Calculated properties

compound	symmetry	case	method	remark	result
Ga2Al2N3As	Pm	-	SCAN	doubtful: it includes the strain energy of another functional's geometry	formation energy -0.7 eV/atom
monoclinic Ti2Cu2MnF14	Cm	-	PBE+U	-	largest spin moment on one atom 4.670 μB
trigonal Cd3SeTe2	P3m1	-	PBEsol+D3	-	shear modulus (Hill average) 12.16 GPa; Young's modulus (Hill average) 33.69 GPa; elastic constant C11 70.06 GPa; elastic constant C12 40.97 GPa; elastic constant C13 37.08 GPa
tetragonal Al4CuRu	P4/mmm	(001)-plane biaxial strain: +2%, cell clamped out of plane	DFT-r2SCAN	-	density of states within about 0.2 eV of the Fermi level 0.329 states/eV per atom; mean in-plane stress, positive in tension 4.541 GPa
trigonal AlSrGeH	P3m1	-	DFT-PBE	-	elastic constant C33 62.45 GPa; elastic constant C44 36.01 GPa; Poisson's ratio (Hill average) 0.183; longitudinal speed of sound in a polycrystal 5.011 km/s; transverse speed of sound in a polycrystal 3.121 km/s; elastic Debye temperature 377.2 K
Sb4Se3Te3	C2/m	-	PBE+D3(BJ)	-	lattice constant a 19.88 Å; lattice constant b 4.155 Å; lattice constant c 7.131 Å; density 6.274 g/cm³; mean distance to the nearest neighbour 2.880 Å; β of the conventional cell 95.95 °
trigonal Mo2WNbS8	P3m1	-0.75% strain applied along the [1-100] axis	rev-vdW-DF2	doubtful	density of states within about 0.4 eV of the Fermi level 0.185 states/eV per atom
tetragonal PbSnBa2O6	P4/mmm	-	DFT-PBE	doubtful	density of states within about 0.2 eV of the Fermi level 0.077 states/eV per atom